Simulation summary

crystal  case  method  remark  Ge-Br distance at the transition state (a bond that the reaction forms) [Å]  O-H distance at the transition state (a bond that the reaction forms) [Å]  bromine–hydrogen separation in the transition state for the bond that breaks [Å]  O···Ge distance in the TS, shorter of the two bonds that break [Å]  transition-state O-Ge bond length, longer of the two bonds broken [Å]  lower bound on the magnitude of the TS imaginary frequency [cm^-1]
clean rutile GeO<sub>2</sub>(110) surface  etch step *Ge + *OH + HBr(g) → *Ge-Br + H2O(g) (HBr turning OH into H2O; once the site has reacted with 1 HBr), supercell cross-section 1.07 nm²  r2SCAN+rVV10  sensitive to the slab's thickness  2.65  1.41  1.59  2.03  2.03  284